orthorhombic NbTaN₂ in Pmc2₁ was studied in PET-OMat-S (machine-learned potential), where its E_f equals -0.79 eV/atom.

tetragonal SnZr₂GeO₈ in I-42m was studied in PBEsol (remark: doubtful: it includes the strain energy of another functional's geometry), where its E_f equals -2.58 eV/atom.